Relaxed structures from a DFT study of these cases:
- C on O's site with added H near the interface of amorphous HfO2 on amorphous InGa3Zn2O8
- C on O's site near the interface of amorphous HfO2 on amorphous InGa3Zn2O8

They can include metastable forms and reference structures, such as a clean host or a free molecule. Learned potentials proposed many of the starting structures, and made any amorphous part.

A periodic cell (CGa30Hf40In10O159Zn20, charge +4), relaxed in r2SCAN:
260
Lattice="11 0 0 0 11 0 0 0 25.96" pbc="T T T"
O 6.384 8.377 0.003
Ga 0.923 4.905 0.202
O 0.639 1.397 0.422
Ga 1.894 9.366 0.538
O 4.429 10.937 0.628
O 4.602 5.727 0.753
O 0.626 8.059 0.811
Zn 4.914 1.835 0.937
O 3.522 8.45 0.9
In 9.703 2.456 0.996
O 10.341 5.854 0.96
O 7.772 9.944 1.351
O 1.913 5.616 1.647
O 7.278 5.862 1.728
Zn 7.365 0.834 1.757
Zn 7.2 7.959 1.774
In 9.865 9.832 1.83
O 1.098 10.377 1.908
O 3.257 1.962 2.031
Zn 5.803 4.558 2.034
Ga 1.467 1.332 2.117
Ga 4.617 9.764 2.076
O 6.297 2.623 2.166
Zn 2.78 3.847 2.201
Ga 0.567 6.838 2.289
O 9.171 7.795 2.331
O 9.435 0.886 2.43
In 3.556 6.808 2.426
O 0.9 3.17 2.503
O 9.001 3.704 2.517
Ga 9.013 5.58 2.516
O 5.379 8.1 2.802
O 5.855 0.067 2.971
O 1.777 7.88 3.225
O 4.197 4.752 3.264
O 3.433 10.186 3.436
Zn 4.145 1.045 3.601
Zn 7.655 2.899 3.616
O 10.691 5.818 3.572
Ga 1.584 9.721 3.677
O 1.224 0.783 4.003
Ga 0.399 4.164 3.979
O 10.365 9.666 4.021
O 8.277 6.046 4.27
In 10.141 0.825 4.449
In 9.152 7.944 4.488
Ga 6.82 10.657 4.455
O 3.764 6.894 4.672
Ga 5.605 7.871 4.652
O 7.221 8.914 4.713
O 8.068 1.037 4.849
O 10.358 3.002 4.996
Ga 3.623 5.006 5.016
O 3.695 2.13 5.073
O 6.834 3.55 5.21
O 1.804 4.692 5.154
O 1.754 9.424 5.541
Ga 7.366 5.241 5.592
O 6.08 6.507 5.769
Ga 2.893 8.055 5.802
O 5.887 0.318 5.917
In 1.986 1.305 5.894
Zn 5.162 2.833 6.033
O 4.661 8.752 6.229
O 10.911 0.304 6.504
O 9.803 7.86 6.493
Ga 7.462 1.29 6.63
Zn 0.118 9.264 6.56
O 4.233 4.482 6.683
Ga 10.45 3.403 6.771
Ga 4.751 10.426 7.025
Zn 1.626 5.273 7.054
O 1.112 2.68 7.216
O 2.167 7.198 7.249
O 3.085 0.156 7.312
O 8.088 5.337 7.343
O 10.735 5.076 7.442
Zn 5.827 7.397 7.396
O 9.042 2.404 7.506
O 6.265 2.307 7.588
O 8.305 10.84 7.554
Ga 9.536 6.487 7.659
Ga 9.925 0.706 7.989
O 0.558 9.467 8.543
In 7.539 3.739 8.588
Ga 4.227 4.368 8.563
O 7.324 7.857 8.619
Ga 7.399 9.683 8.693
Ga 2.174 10.375 8.708
O 5.667 10.393 8.652
O 4.726 6.822 8.82
Zn 1.778 2.394 8.916
O 2.546 5.139 8.9
Ga 2.984 7.213 8.918
O 3.801 2.614 9.12
Zn 5.474 1.463 9.297
O 3.326 9.095 9.314
O 5.839 4.6 9.389
O 10.023 7.033 9.444
O 10.177 1.041 9.761
Ga 0.382 8.212 9.88
O 1.933 0.663 9.963
O 7.181 2.27 10.063
In 6.346 6.541 10.121
O 8.223 10.314 10.242
O 1.827 7.067 10.409
Ga 4.532 9.797 10.55
Ga 8.496 1.135 10.575
O 1.215 3.212 10.564
O 8.126 5.099 10.586
Ga 1.873 5.028 10.697
O 4.72 0.573 10.916
Ga 9.631 6.021 10.965
Zn 0.471 0.071 11.083
In 3.245 2.088 11.203
O 5.996 8.784 11.169
O 3.382 4.227 11.514
O 0.587 9.138 11.466
O 0.169 5.3 11.642
Zn 7.365 3.574 11.731
Ga 7.518 9.638 11.787
O 8.845 2.264 12.022
In 10.749 3.062 12.038
O 5.511 6.297 11.977
O 3.595 9.051 12.162
O 9.455 7.382 12.295
Ga 1.915 8.174 12.378
O 7.241 0.234 12.62
Ga 4.678 4.819 12.607
C 8.403 8.055 12.588
O 0.028 0.967 12.714
O 2.74 1.154 12.947
Zn 5.325 7.94 12.922
O 5.955 3.506 12.981
O 2.174 6.425 13.023
Zn 3.45 10.424 13.443
Zn 9.275 0.918 13.475
O 7.662 7.681 13.531
O 1.192 3.434 13.595
O 9.659 4.393 13.599
Hf 0.543 5.267 13.856
O 1.893 8.502 14.325
Hf 6.603 0.942 14.419
Hf 1.372 1.466 14.394
O 4.38 5.181 14.424
O 4.951 7.962 14.793
Hf 3.206 6.878 14.87
O 8.336 0.001 14.99
Zn 8.52 6.647 14.963
O 10.261 2.171 15.118
O 7.571 2.612 15.103
O 4.974 1.958 15.164
Hf 5.803 3.868 15.174
O 2.865 10.787 15.18
O 5.635 10.496 15.341
O 0.285 10.889 15.346
O 7.325 5.204 15.511
O 1.768 5.541 15.455
O 10.236 5.849 15.493
Hf 9.184 3.902 15.608
O 2.322 2.275 15.911
O 7.977 7.951 16.223
Hf 1.452 9.457 16.165
Hf 9.648 0.649 16.294
Hf 6.138 8.801 16.448
Hf 4.169 0.596 16.594
O 2.675 7.705 16.699
O 10.946 8.077 16.779
O 0.038 3.924 17
O 5.49 4.019 17.13
Hf 0.69 6.192 17.085
O 8.508 4.309 17.535
O 5.462 7.178 17.514
Hf 1.849 3.107 17.591
O 5.884 1.152 17.684
O 4.794 9.729 17.725
O 10.174 10.318 17.715
O 2.37 10.503 17.663
Hf 6.874 5.604 17.832
O 9.36 1.789 17.931
Hf 9.11 8.493 17.868
O 7.435 9.732 17.922
O 2.247 5.032 18.072
O 3.502 1.963 18.159
Hf 3.689 8.052 18.499
O 0.875 1.754 18.71
O 8.208 6.854 18.73
Hf 9.989 3.639 18.839
O 10.731 5.754 18.838
Hf 5.351 2.855 18.86
O 1.674 7.613 19.066
Hf 6.518 0.03 19.335
Hf 10.166 0.485 19.372
Hf 2.725 0.462 19.513
O 6.113 4.798 19.466
O 10.126 8.367 19.643
O 3.884 6.495 19.749
O 7.005 2.103 19.822
Hf 1.805 5.707 19.993
O 4.707 0.922 20.102
O 3.352 9.47 20.058
O 0.797 3.924 20.199
O 8.799 4.532 20.155
O 0.86 10.717 20.208
O 8.437 10.823 20.188
O 4.254 3.442 20.478
Hf 9.47 6.463 20.46
O 9.845 2.17 20.552
Hf 0.914 8.743 20.642
O 6.207 9.74 20.968
O 2.382 1.67 21.188
Hf 4.805 5.312 21.23
Hf 7.724 3.244 21.35
O 0.426 6.739 21.32
O 8.11 7.668 21.357
Hf 0.595 2.433 21.573
O 2.702 5.568 21.785
Hf 4.43 9.031 21.889
Hf 8.16 9.612 21.867
O 6.697 4.875 22.018
O 10.326 9.487 21.978
Hf 4.278 2.024 22.05
O 5.363 7.172 22.069
O 2.357 8.402 22.135
O 9.176 5.619 22.412
O 6.3 2.136 22.504
O 4.226 10.955 22.521
O 4.31 3.985 22.933
O 8.761 2.837 23.032
Hf 7.302 6.648 22.961
Hf 1.709 6.745 23.131
O 0.57 3.572 23.162
O 0.462 1.003 23.251
O 7.315 8.677 23.544
O 8.732 10.781 23.514
Hf 10.727 10.199 23.785
Hf 9.684 4.444 23.96
O 0.401 8.233 23.981
O 4.336 8.92 24.022
O 3.245 1.75 24.058
Hf 7.175 2.175 24.415
O 3.186 6.344 24.433
O 0.382 5.825 24.538
O 5.886 5.936 24.5
O 6.125 0.309 24.635
Hf 3.981 10.867 24.556
Hf 1.336 2.204 24.696
O 8.614 6.43 24.697
Hf 4.221 4.475 24.82
O 1.961 10.352 24.962
O 8.152 3.842 25.226
Hf 7.556 9.981 25.182
O 5.519 3.004 25.407
Hf 10.254 7.394 25.413
Hf 4.732 7.46 25.356
O 10.774 3.528 25.54
O 9.668 9.427 25.523
O 2.421 3.827 25.599
Zn 7.285 5.446 25.835
O 8.238 1.194 25.887

A periodic cell (CGa30Hf40In10O159Zn20, charge +3, net moment 1 μB), relaxed in r2SCAN:
260
Lattice="11 0 0 0 11 0 0 0 25.96" pbc="T T T"
Ga 0.908 4.937 0.196
O 0.651 1.418 0.428
Ga 1.891 9.4 0.567
O 4.43 10.959 0.64
O 4.601 5.763 0.74
O 0.605 8.105 0.84
O 3.518 8.479 0.912
Zn 4.912 1.859 0.951
In 9.743 2.461 1.04
O 10.336 5.895 0.959
O 7.776 9.983 1.344
O 1.904 5.633 1.646
O 7.27 5.885 1.725
Zn 7.373 0.866 1.771
Zn 7.184 7.996 1.788
In 9.858 9.843 1.866
O 1.1 10.406 1.947
Zn 5.817 4.569 2.048
Ga 1.468 1.337 2.146
O 3.251 1.979 2.05
Ga 4.604 9.794 2.107
O 6.308 2.63 2.163
Zn 2.755 3.86 2.22
Ga 0.571 6.858 2.304
In 3.559 6.814 2.431
O 9.137 7.814 2.361
O 9.434 0.901 2.475
O 0.869 3.167 2.499
O 8.99 3.733 2.517
Ga 8.999 5.612 2.534
O 5.365 8.116 2.817
O 5.855 0.082 2.992
O 4.204 4.75 3.241
O 1.788 7.903 3.231
O 3.427 10.224 3.473
Zn 4.164 1.085 3.632
Zn 7.662 2.918 3.635
O 10.689 5.829 3.572
Ga 1.585 9.74 3.73
Ga 0.371 4.161 3.985
O 10.36 9.669 4.047
O 1.228 0.799 4.06
O 8.274 6.044 4.297
In 10.137 0.81 4.519
In 9.131 7.949 4.53
Ga 6.803 10.655 4.486
O 3.752 6.854 4.665
Ga 5.587 7.848 4.675
O 7.194 8.905 4.726
O 8.064 1.002 4.929
O 10.328 2.994 5.002
Ga 3.639 4.957 5.016
O 3.732 2.225 5.07
O 1.818 4.634 5.111
O 6.797 3.572 5.188
Ga 7.379 5.229 5.638
O 1.713 9.361 5.582
O 6.064 6.476 5.783
Ga 2.839 7.975 5.803
In 2.016 1.426 5.915
O 5.861 0.285 5.957
Zn 5.172 2.891 6.112
O 4.612 8.69 6.246
O 9.749 7.867 6.543
O 10.907 0.3 6.611
Zn 0.077 9.256 6.621
Ga 7.433 1.218 6.71
Ga 10.404 3.392 6.782
O 4.157 4.506 6.758
Ga 4.694 10.37 7.021
Zn 1.654 5.134 7.064
O 1.12 2.775 7.231
O 2.11 7.095 7.229
O 3.057 0.177 7.278
O 10.728 5.08 7.373
O 8.081 5.281 7.39
Zn 5.749 7.337 7.42
O 6.282 2.332 7.616
O 9.057 2.353 7.557
Ga 9.524 6.453 7.679
O 8.26 10.809 7.716
Ga 9.895 0.673 8.101
O 7.241 7.803 8.623
O 5.603 10.331 8.644
Ga 2.075 10.389 8.627
In 7.657 3.656 8.716
Ga 4.27 4.514 8.677
O 0.457 9.435 8.652
O 4.605 6.612 8.805
Ga 7.321 9.623 8.799
Ga 2.871 7.174 8.911
Zn 1.677 2.572 8.995
O 2.447 5.12 9.014
O 3.767 2.733 9.138
O 3.252 9.068 9.149
Zn 5.386 1.479 9.231
O 9.992 6.896 9.509
O 5.979 4.602 9.558
O 1.823 0.71 9.865
O 10.034 0.938 9.917
Ga 0.285 8.156 9.99
O 7.116 2.079 10.076
In 6.254 6.61 10.179
Ga 4.409 9.778 10.414
O 1.829 7.159 10.482
O 7.993 10.156 10.487
O 8.75 4.217 10.638
O 4.554 0.549 10.741
Ga 8.368 0.941 10.734
O 0.964 3.261 10.678
Ga 1.798 5.003 10.807
Zn 0.473 0.002 11.026
Ga 9.642 5.752 10.967
O 5.778 8.607 10.974
In 3.165 2.081 11.163
O 3.347 4.18 11.566
O 0.395 9.06 11.648
Zn 7.301 3.318 11.698
O 0.246 5.628 11.827
O 8.319 6.98 11.753
Ga 7.099 9.466 11.949
O 5.489 6.231 12.065
O 3.486 9.1 12.106
In 10.399 2.755 12.167
O 8.37 1.686 12.429
Ga 1.908 8.114 12.425
C 8.404 8.026 12.5
O 0.009 0.757 12.728
Ga 4.663 4.741 12.671
Zn 4.962 7.9 12.79
O 6.066 10.658 12.846
O 2.838 1.105 12.904
O 5.987 3.443 13.014
O 2.423 6.345 13.058
Zn 3.991 10.598 13.33
O 9.293 8.121 13.398
O 1.251 3.273 13.49
O 9.793 4.215 13.581
Zn 10.099 10.193 13.583
Hf 0.703 5.118 13.823
Hf 6.841 0.903 14.241
Hf 1.46 1.378 14.318
O 1.835 8.325 14.353
O 4.507 5.099 14.53
O 8.511 10.784 14.641
O 4.976 7.976 14.732
Zn 8.714 6.714 14.947
Hf 3.291 6.784 14.92
O 5.234 1.94 15.098
O 7.59 5.107 15.138
O 3.024 10.639 15.07
Hf 6 3.853 15.16
O 0.244 10.722 15.175
O 10.633 2.199 15.29
O 7.924 2.36 15.355
O 10.408 5.855 15.368
O 1.9 5.386 15.497
O 5.884 10.602 15.482
Hf 9.333 3.904 15.64
O 2.552 2.127 15.81
Hf 9.516 0.814 16.082
Hf 1.543 9.443 16.09
O 7.99 7.939 16.159
Hf 6.142 8.819 16.42
Hf 4.261 0.643 16.474
O 2.662 7.648 16.713
O 10.969 8.113 16.778
O 0.075 4.054 17.002
O 5.681 4.044 17.12
Hf 0.759 6.226 17.051
Hf 1.89 3.124 17.385
O 8.564 4.494 17.472
O 5.472 7.149 17.505
O 9.987 10.456 17.54
O 4.718 9.691 17.625
O 2.332 10.591 17.588
O 5.865 1.161 17.736
O 9.382 1.939 17.825
Hf 9.129 8.56 17.827
O 7.369 9.685 17.95
Hf 6.894 5.659 17.962
O 3.524 2.049 18.117
O 2.272 4.983 18.108
Hf 3.702 8.058 18.498
O 0.905 1.906 18.621
Hf 10.045 3.73 18.833
O 10.777 5.83 18.821
O 8.224 6.951 18.758
Hf 5.346 2.88 18.863
O 1.702 7.638 19.063
Hf 10.155 0.585 19.21
Hf 6.54 0.066 19.344
Hf 2.726 0.541 19.43
O 6.114 4.834 19.532
O 10.156 8.455 19.59
O 7.006 2.149 19.824
O 3.898 6.514 19.764
Hf 1.806 5.731 19.993
O 3.342 9.526 20.025
O 4.696 0.968 20.096
O 8.785 4.607 20.109
O 0.833 10.789 20.073
O 8.481 10.869 20.135
O 0.71 4.022 20.308
Hf 9.505 6.531 20.448
O 9.847 2.211 20.475
O 4.262 3.483 20.49
Hf 0.941 8.827 20.602
O 6.23 9.804 20.979
O 2.359 1.71 21.151
Hf 7.721 3.316 21.334
Hf 4.791 5.349 21.275
O 0.438 6.829 21.305
O 8.156 7.731 21.363
Hf 0.563 2.442 21.57
O 2.692 5.615 21.795
Hf 8.202 9.679 21.849
Hf 4.431 9.088 21.88
Hf 4.262 2.058 22.044
O 6.698 4.928 22.044
O 10.372 9.542 21.969
O 5.376 7.232 22.055
O 2.367 8.47 22.124
O 9.187 5.654 22.391
O 4.229 -0.001 22.525
O 6.292 2.194 22.495
O 4.295 4.024 22.948
O 8.781 2.864 22.987
Hf 7.315 6.709 22.956
Hf 1.71 6.812 23.127
O 0.561 3.58 23.174
O 0.478 1.026 23.253
O 7.331 8.739 23.526
O 8.754 10.826 23.507
Hf 10.745 10.231 23.793
Hf 9.69 4.473 23.936
O 0.413 8.272 23.994
O 4.345 8.963 24.014
O 3.234 1.775 24.056
Hf 7.174 2.22 24.405
O 3.183 6.397 24.429
O 0.38 5.86 24.526
O 5.883 5.995 24.49
O 6.129 0.35 24.639
Hf 3.984 10.904 24.568
Hf 1.333 2.241 24.7
O 8.615 6.492 24.683
Hf 4.22 4.52 24.839
O 1.967 10.373 24.98
O 8.116 3.913 25.148
Hf 7.567 10.023 25.178
O 5.508 3.035 25.41
Hf 10.257 7.428 25.418
Hf 4.731 7.506 25.361
O 10.751 3.559 25.548
O 9.668 9.458 25.52
O 2.413 3.865 25.592
Zn 7.284 5.505 25.827
O 8.25 1.255 25.884
O 6.395 8.411 25.955

A periodic cell (CGa30Hf40In10O159Zn20, charge +2), relaxed in r2SCAN:
260
Lattice="11 0 0 0 11 0 0 0 25.96" pbc="T T T"
O 6.372 8.37 0.001
Ga 0.913 4.902 0.188
O 0.635 1.401 0.43
Ga 1.883 9.358 0.535
O 4.417 10.939 0.633
O 4.589 5.729 0.76
O 0.61 8.055 0.806
Zn 4.899 1.838 0.933
O 3.511 8.447 0.9
In 9.704 2.449 0.998
O 10.327 5.843 0.958
O 7.753 9.948 1.346
O 1.898 5.609 1.639
Zn 7.349 0.837 1.742
O 7.263 5.851 1.72
Zn 7.186 7.953 1.77
In 9.851 9.832 1.819
O 1.09 10.372 1.904
O 3.249 1.96 2.039
Zn 5.786 4.554 2.044
Ga 1.461 1.324 2.127
O 6.288 2.618 2.147
Ga 4.606 9.762 2.075
Zn 2.763 3.844 2.203
Ga 0.55 6.827 2.279
O 9.157 7.792 2.306
O 9.425 0.882 2.429
In 3.541 6.804 2.427
O 0.887 3.163 2.51
O 8.981 3.694 2.509
Ga 8.998 5.568 2.509
O 5.366 8.097 2.801
O 5.839 0.069 2.966
O 1.761 7.871 3.204
O 4.175 4.749 3.266
O 3.419 10.177 3.432
Zn 4.127 1.035 3.616
Zn 7.641 2.881 3.612
O 10.676 5.808 3.565
Ga 1.57 9.705 3.675
O 1.218 0.767 4.008
Ga 0.394 4.159 3.99
O 10.357 9.659 3.991
O 8.258 6.056 4.245
Ga 6.814 10.66 4.445
In 10.13 0.815 4.451
In 9.146 7.944 4.47
O 3.74 6.896 4.668
Ga 5.592 7.878 4.655
O 7.217 8.914 4.683
O 8.053 1.044 4.85
O 10.345 2.989 4.985
Ga 3.608 5.014 5.024
O 3.666 2.107 5.09
O 6.742 3.592 5.126
O 1.79 4.692 5.157
O 1.743 9.387 5.531
Ga 7.341 5.241 5.561
O 6.062 6.51 5.76
Ga 2.891 8.036 5.841
O 5.873 0.3 5.902
In 1.973 1.256 5.927
Zn 5.124 2.849 6.04
O 4.659 8.735 6.226
O 10.895 0.274 6.481
O 9.811 7.842 6.457
Zn 0.129 9.239 6.588
Ga 7.444 1.243 6.654
O 4.175 4.489 6.703
Ga 10.438 3.369 6.768
Ga 4.763 10.404 7.035
Zn 1.638 5.237 7.089
O 1.09 2.642 7.231
O 3.084 0.097 7.316
O 8.086 5.316 7.287
O 2.187 7.166 7.284
O 10.731 5.05 7.401
Zn 5.805 7.37 7.411
O 6.258 2.327 7.539
O 9.026 2.37 7.481
O 8.299 10.787 7.543
Ga 9.537 6.46 7.614
Ga 9.907 0.675 7.97
O 0.627 9.437 8.524
In 7.535 3.748 8.589
Ga 4.198 4.388 8.607
O 7.282 7.833 8.626
O 5.684 10.392 8.628
O 4.701 6.692 8.79
Ga 7.385 9.662 8.758
Ga 2.256 10.317 8.768
Zn 1.741 2.365 8.952
O 2.479 5.106 8.965
Ga 2.987 7.191 8.979
O 3.748 2.624 9.096
Zn 5.429 1.489 9.258
O 3.436 9.05 9.346
O 5.816 4.55 9.439
O 10.034 7.034 9.361
O 10.173 1.006 9.726
Ga 0.372 8.205 9.865
O 1.914 0.616 9.965
O 7.164 2.218 9.987
In 6.35 6.519 10.151
O 8.129 10.336 10.283
O 8.148 5.01 10.411
O 1.81 7.096 10.436
Ga 8.5 1.121 10.562
Ga 4.63 9.777 10.645
O 1.176 3.052 10.665
Ga 1.817 4.878 10.743
O 4.623 0.578 10.779
Ga 9.593 6.028 10.882
Zn 0.437 0.087 11.07
In 3.181 2 11.254
O 6.161 8.792 11.262
O 0.552 9.138 11.452
Zn 7.316 3.502 11.637
O 3.352 4.129 11.551
O 0.136 5.206 11.557
O 5.25 6.393 11.871
O 8.73 2.193 12.028
Ga 7.619 9.8 12.036
In 10.586 3.024 12.141
O 3.615 9.075 12.164
Ga 1.934 8.151 12.304
C 9.229 7.024 12.548
Ga 4.612 4.87 12.595
O 6.594 0.239 12.655
O 10.985 0.889 12.761
Zn 5.371 7.995 12.908
O 6.022 3.724 12.971
O 2.209 6.427 13.002
O 8.061 7.137 13.02
O 2.741 1.068 13.058
Zn 9.562 10.603 13.219
O 10.242 7.23 13.307
O 1.155 3.51 13.549
O 9.655 4.409 13.634
Zn 3.381 10.307 13.613
Hf 0.467 5.431 13.822
Hf 1.299 1.639 14.33
O 1.972 8.565 14.27
Hf 6.763 0.99 14.407
O 4.395 5.245 14.428
Hf 3.236 6.927 14.84
O 5.013 8.039 14.776
O 8.488 0.033 14.9
Zn 8.551 6.809 14.953
O 5.076 2.072 15.056
O 7.64 2.749 15.108
Hf 5.912 3.988 15.121
O 10.423 2.303 15.244
O 0.412 10.94 15.325
O 1.748 5.607 15.41
O 3.126 10.559 15.462
O 5.792 10.645 15.508
Hf 9.235 3.954 15.645
O 7.335 5.372 15.593
O 10.217 5.837 15.599
O 2.445 2.193 15.889
O 7.999 8.159 16.114
Hf 9.748 0.72 16.216
Hf 1.495 9.455 16.212
Hf 4.284 0.873 16.444
Hf 6.145 8.896 16.503
O 2.711 7.69 16.694
O 10.973 8.064 16.77
O 0.084 3.958 17.074
O 5.515 4.036 17.103
Hf 0.717 6.185 17.085
O 5.472 7.221 17.516
Hf 1.874 3.085 17.559
O 8.503 4.309 17.573
O 5.916 1.233 17.702
O 10.198 10.346 17.654
Hf 6.864 5.637 17.808
Hf 9.149 8.526 17.816
O 9.396 1.802 17.913
O 2.254 10.21 17.89
O 7.478 9.744 17.96
O 4.902 9.773 17.974
O 2.285 4.998 18.082
O 3.518 1.961 18.159
Hf 3.677 8.131 18.504
O 0.94 1.706 18.669
O 8.254 6.877 18.654
Hf 5.365 2.899 18.863
Hf 9.983 3.653 18.85
O 10.76 5.765 18.872
O 1.67 7.599 19.077
Hf 6.451 0 19.302
Hf 10.13 0.469 19.339
Hf 2.707 0.449 19.491
O 6.103 4.835 19.467
O 10.138 8.421 19.623
O 6.986 2.13 19.841
O 3.885 6.552 19.763
Hf 1.806 5.702 19.983
O 4.686 0.934 20.119
O 0.805 3.905 20.215
O 8.807 4.565 20.182
O 3.278 9.473 20.16
O 8.407 10.838 20.188
O 0.808 10.78 20.288
Hf 9.485 6.501 20.441
O 9.842 2.17 20.517
O 4.239 3.466 20.472
Hf 0.948 8.776 20.622
O 6.181 9.741 20.988
O 2.383 1.664 21.198
Hf 4.797 5.338 21.211
Hf 7.713 3.261 21.337
O 0.425 6.77 21.317
O 8.08 7.672 21.327
Hf 0.585 2.395 21.555
O 2.695 5.583 21.784
Hf 8.142 9.619 21.845
Hf 4.415 9.038 21.909
Hf 4.271 2.025 22.026
O 6.688 4.888 22.017
O 10.298 9.462 21.986
O 5.352 7.178 22.093
O 2.328 8.423 22.192
O 9.183 5.656 22.421
O 6.292 2.15 22.514
O 4.23 10.964 22.541
O 4.297 3.988 22.924
O 8.763 2.835 23.012
Hf 7.298 6.655 22.952
Hf 1.687 6.753 23.122
O 0.555 3.549 23.151
O 0.446 0.988 23.261
O 7.311 8.677 23.541
O 8.708 10.786 23.509
Hf 10.699 10.187 23.773
Hf 9.682 4.439 23.936
O 0.375 8.227 23.996
O 4.326 8.928 24.042
O 3.229 1.755 24.068
Hf 7.17 2.176 24.404
O 3.168 6.343 24.436
O 0.363 5.821 24.535
O 5.87 5.93 24.5
O 6.117 0.315 24.65
Hf 3.966 10.877 24.563
Hf 1.321 2.199 24.689
O 8.589 6.439 24.704
Hf 4.208 4.47 24.802
O 1.955 10.351 24.968
O 8.14 3.848 25.197
Hf 7.54 9.976 25.175
O 5.51 3.006 25.401
Hf 10.23 7.388 25.416
Hf 4.717 7.451 25.354
O 10.758 3.525 25.534
O 9.646 9.427 25.523
O 2.407 3.825 25.593
Zn 7.266 5.436 25.828
O 8.24 1.201 25.883
